{"formula": "RbTlSO4", "sg": "Cmcm", "xc": "r2SCAN+SOC", "energy separation of the spin-split valence bands [meV]": 0.00, "valence-band linear Rashba/Dresselhaus spin-splitting coefficient [eV Å]": 0.00, "CB spin splitting [meV]": 0.00, "k-linear conduction-band spin-splitting coefficient [eV Å]": 0.00}
{"formula": "NaH5P2O6", "sg": "Cc", "xc": "r2SCAN+SOC", "energy separation of the spin-split valence bands [meV]": 0.00, "CB spin splitting [meV]": 0.00}
{"formula": "LuInO3", "sg": "Pnma", "xc": "r2SCAN+SOC", "energy separation of the spin-split valence bands [meV]": 0.00, "valence-band linear Rashba/Dresselhaus spin-splitting coefficient [eV Å]": 0.00, "CB spin splitting [meV]": 0.00, "k-linear conduction-band spin-splitting coefficient [eV Å]": 0.00}
{"formula": "BaCaMgSbAs", "sg": "Cmc21", "xc": "r2SCAN+SOC", "energy separation of the spin-split valence bands [meV]": 37, "valence-band linear Rashba/Dresselhaus spin-splitting coefficient [eV Å]": 0.56, "CB spin splitting [meV]": 0.00}
{"formula": "BaNbO3", "sg": "P63/mmc", "xc": "r2SCAN+SOC", "energy separation of the spin-split valence bands [meV]": 0.00, "valence-band linear Rashba/Dresselhaus spin-splitting coefficient [eV Å]": 0.00, "CB spin splitting [meV]": 0.00, "k-linear conduction-band spin-splitting coefficient [eV Å]": 0.00}
{"formula": "Ba2WO5", "sg": "Pnma", "xc": "r2SCAN+SOC", "energy separation of the spin-split valence bands [meV]": 0.00, "valence-band linear Rashba/Dresselhaus spin-splitting coefficient [eV Å]": 0.00, "CB spin splitting [meV]": 0.00, "k-linear conduction-band spin-splitting coefficient [eV Å]": 0.00}
{"formula": "Rb5TaS4F2", "sg": "Amm2", "xc": "r2SCAN+SOC", "energy separation of the spin-split valence bands [meV]": 0.00, "CB spin splitting [meV]": 5, "k-linear conduction-band spin-splitting coefficient [eV Å]": 0.08}
{"formula": "C4H5AgN4S2", "sg": "P-1", "xc": "r2SCAN+SOC", "energy separation of the spin-split valence bands [meV]": 0.00, "valence-band linear Rashba/Dresselhaus spin-splitting coefficient [eV Å]": 0.00, "CB spin splitting [meV]": 0.00, "k-linear conduction-band spin-splitting coefficient [eV Å]": 0.00}
{"formula": "GeTeBr", "sg": "C2/m", "xc": "r2SCAN+SOC", "energy separation of the spin-split valence bands [meV]": 0.00, "valence-band linear Rashba/Dresselhaus spin-splitting coefficient [eV Å]": 0.00, "CB spin splitting [meV]": 0.00, "k-linear conduction-band spin-splitting coefficient [eV Å]": 0.00}
{"formula": "Cs3Bi2F9", "sg": "P321", "xc": "r2SCAN+SOC", "energy separation of the spin-split valence bands [meV]": 0.00, "valence-band linear Rashba/Dresselhaus spin-splitting coefficient [eV Å]": 0.06, "CB spin splitting [meV]": 27, "k-linear conduction-band spin-splitting coefficient [eV Å]": 0.22}
{"formula": "KPbPaS4", "sg": "Imma", "xc": "r2SCAN+SOC", "energy separation of the spin-split valence bands [meV]": 0.00, "valence-band linear Rashba/Dresselhaus spin-splitting coefficient [eV Å]": 0.00, "CB spin splitting [meV]": 0.00, "k-linear conduction-band spin-splitting coefficient [eV Å]": 0.00}
{"formula": "C10H8Cu3I3N2S", "sg": "P-1", "xc": "r2SCAN+SOC", "energy separation of the spin-split valence bands [meV]": 0.00, "valence-band linear Rashba/Dresselhaus spin-splitting coefficient [eV Å]": 0.00, "CB spin splitting [meV]": 0.00, "k-linear conduction-band spin-splitting coefficient [eV Å]": 0.00}
{"formula": "Na2Rh2GeO6", "sg": "C2/m", "xc": "r2SCAN+SOC", "energy separation of the spin-split valence bands [meV]": 0.00, "valence-band linear Rashba/Dresselhaus spin-splitting coefficient [eV Å]": 0.00, "CB spin splitting [meV]": 0.00, "k-linear conduction-band spin-splitting coefficient [eV Å]": 0.00}
{"formula": "NaInSe2", "sg": "R-3m", "xc": "r2SCAN+SOC", "energy separation of the spin-split valence bands [meV]": 0.00, "valence-band linear Rashba/Dresselhaus spin-splitting coefficient [eV Å]": 0.00, "CB spin splitting [meV]": 0.00, "k-linear conduction-band spin-splitting coefficient [eV Å]": 0.00}
{"formula": "KInCl2", "sg": "P4/mmm", "xc": "r2SCAN+SOC", "energy separation of the spin-split valence bands [meV]": 0.00, "valence-band linear Rashba/Dresselhaus spin-splitting coefficient [eV Å]": 0.00, "CB spin splitting [meV]": 0.00, "k-linear conduction-band spin-splitting coefficient [eV Å]": 0.00}
{"formula": "Sr4PCl5", "sg": "Immm", "xc": "r2SCAN+SOC", "energy separation of the spin-split valence bands [meV]": 0.00, "valence-band linear Rashba/Dresselhaus spin-splitting coefficient [eV Å]": 0.00, "CB spin splitting [meV]": 0.00, "k-linear conduction-band spin-splitting coefficient [eV Å]": 0.00}
{"formula": "MgCd3Br8", "sg": "R-3m", "xc": "r2SCAN+SOC", "energy separation of the spin-split valence bands [meV]": 0.00, "valence-band linear Rashba/Dresselhaus spin-splitting coefficient [eV Å]": 0.00, "CB spin splitting [meV]": 0.00, "k-linear conduction-band spin-splitting coefficient [eV Å]": 0.00}
{"formula": "Ag2BiCl5", "sg": "C2/c", "xc": "r2SCAN+SOC", "energy separation of the spin-split valence bands [meV]": 0.00, "valence-band linear Rashba/Dresselhaus spin-splitting coefficient [eV Å]": 0.00, "CB spin splitting [meV]": 0.00, "k-linear conduction-band spin-splitting coefficient [eV Å]": 0.00}
{"formula": "BaCaPCl", "sg": "R3m", "xc": "r2SCAN+SOC", "energy separation of the spin-split valence bands [meV]": 0.00, "CB spin splitting [meV]": 0.00}
{"formula": "Ca4H5Si3B5O20", "sg": "P1", "xc": "r2SCAN+SOC", "energy separation of the spin-split valence bands [meV]": 0.00, "CB spin splitting [meV]": 0.00}
{"formula": "Co4SnSe8", "sg": "F-43m", "xc": "r2SCAN+SOC", "energy separation of the spin-split valence bands [meV]": 0.00, "CB spin splitting [meV]": 0.00, "k-linear conduction-band spin-splitting coefficient [eV Å]": 0.12}
{"formula": "GaMo3S6", "sg": "Imm2", "xc": "r2SCAN+SOC", "energy separation of the spin-split valence bands [meV]": 20, "valence-band linear Rashba/Dresselhaus spin-splitting coefficient [eV Å]": 0.11, "CB spin splitting [meV]": 0.00}
{"formula": "BaIn2ThTe4", "sg": "P2/m", "xc": "r2SCAN+SOC", "energy separation of the spin-split valence bands [meV]": 0.00, "valence-band linear Rashba/Dresselhaus spin-splitting coefficient [eV Å]": 0.00, "CB spin splitting [meV]": 0.00, "k-linear conduction-band spin-splitting coefficient [eV Å]": 0.00}
{"formula": "Bi2OSe2", "sg": "Ibam", "xc": "r2SCAN+SOC", "energy separation of the spin-split valence bands [meV]": 0.00, "valence-band linear Rashba/Dresselhaus spin-splitting coefficient [eV Å]": 0.00, "CB spin splitting [meV]": 0.00, "k-linear conduction-band spin-splitting coefficient [eV Å]": 0.00}
{"formula": "TlAgSnF6", "sg": "P312", "xc": "r2SCAN+SOC", "energy separation of the spin-split valence bands [meV]": 60, "CB spin splitting [meV]": 0.00, "k-linear conduction-band spin-splitting coefficient [eV Å]": 0.06}
{"formula": "La7PBr12", "sg": "R-3", "xc": "r2SCAN+SOC", "energy separation of the spin-split valence bands [meV]": 0.00, "valence-band linear Rashba/Dresselhaus spin-splitting coefficient [eV Å]": 0.00, "CB spin splitting [meV]": 0.00, "k-linear conduction-band spin-splitting coefficient [eV Å]": 0.00}
{"formula": "Sr6N3H2I", "sg": "P-3m1", "xc": "r2SCAN+SOC", "energy separation of the spin-split valence bands [meV]": 0.00, "valence-band linear Rashba/Dresselhaus spin-splitting coefficient [eV Å]": 0.00, "CB spin splitting [meV]": 0.00, "k-linear conduction-band spin-splitting coefficient [eV Å]": 0.00}
{"formula": "K2AgSrCl5", "sg": "Cmc21", "xc": "r2SCAN+SOC", "energy separation of the spin-split valence bands [meV]": 38, "valence-band linear Rashba/Dresselhaus spin-splitting coefficient [eV Å]": 0.47, "CB spin splitting [meV]": 0.00}
{"formula": "C6H5N3O", "sg": "P21/c", "xc": "r2SCAN+SOC", "energy separation of the spin-split valence bands [meV]": 0.00, "valence-band linear Rashba/Dresselhaus spin-splitting coefficient [eV Å]": 0.00, "CB spin splitting [meV]": 0.00, "k-linear conduction-band spin-splitting coefficient [eV Å]": 0.00}
{"formula": "Rb5ScO4", "sg": "Pmmn", "xc": "r2SCAN+SOC", "energy separation of the spin-split valence bands [meV]": 0.00, "valence-band linear Rashba/Dresselhaus spin-splitting coefficient [eV Å]": 0.00, "CB spin splitting [meV]": 0.00, "k-linear conduction-band spin-splitting coefficient [eV Å]": 0.00}
{"formula": "C16H20O2P2", "sg": "P21/c", "xc": "r2SCAN+SOC", "energy separation of the spin-split valence bands [meV]": 0.00, "valence-band linear Rashba/Dresselhaus spin-splitting coefficient [eV Å]": 0.00, "CB spin splitting [meV]": 0.00, "k-linear conduction-band spin-splitting coefficient [eV Å]": 0.00}
{"formula": "AuInS2", "sg": "P21", "xc": "r2SCAN+SOC", "energy separation of the spin-split valence bands [meV]": 4, "CB spin splitting [meV]": 0.00}